elementary step chd* → cyclo[CH2CHCHCHCHCH]* + H* on Ru(0001) with coadsorbed CH2CHCH2 at 2.9 per nm², 1.02 nm² cell, chd: 1,3-cyclohexadiene by RPBE//rev-vdW-DF2 → energy of the transition state less that on the clean surface, both relative to the gas 1.63 eV
wurtzite AlN [P63mc], Ca on Al's site next to Si on Al's site, charge +1, spin 1/2, about C1 symmetry by HSE06 hybrid DFT → net spin on all the Al atoms -0.01 electrons, net spin on all the Ca atoms 0.05 electrons, net spin on all the N atoms 0.96 electrons, net spin on all the Si atoms 0.00 electrons
α-cristobalite SiO2(101) surface with 2.4 OSi(CH3)3 and 2.4 OH groups per nm², C atom (in a molecule with no bond to the surface; bonded to N and 3 C; one of 2 alike) of intact adsorbed W(NtBu)2(NMe2)2, surface coverage 0.61 nm⁻² by r2SCAN ΔSCF on r2SCAN+rVV10 geometries (remark: not checked against measurements; one of several forms of this termination) → core-level C 1s binding-energy shift (relative to C bonded to N and 3 C in gaseous W(NtBu)2(NMe2)2) -0.58 eV, initial-state part of the C 1s shift (relative to C bonded to N and 3 C in gaseous W(NtBu)2(NMe2)2) -0.09 eV, final-state (screening) part of the C 1s shift (relative to C bonded to N and 3 C in gaseous W(NtBu)2(NMe2)2) -0.49 eV
Ni [Fm-3m], A step (close-packed, with a square microfacet) on the (111) surface, unreconstructed, one layer high by LDA on rescaled PBEsol geometries (remark: the same calculation in r2SCAN+rVV10 missed its lab check) → step formation energy per length (extrapolated to an isolated step from terraces 5.7 to 12.0 Å wide) 192.2 meV/Å